First-principles data

interstitial N₂ molecule in InGaZnO₄ (amorphous, low density, 5.24 g/cm³), at the edge of a void, where it stays intact as N₂ at net charge 0, neither N attached to a metal, electron chemical potential at the CBM, N₂ gas reservoir; HISS (remark: a learned potential made the glass; not checked against measurements; without dispersion; one site in one model); defect formation energy, q = 0: -0.03 eV
CHCHCHCHCHO adsorbed on Mo(110); RPBE//rev-vdW-DF2 (remark: the same calculation in rev-vdW-DF2 missed its lab check); ΔEf (vs. CH₄(g), H₂O(g), H₂(g)): 5.20 eV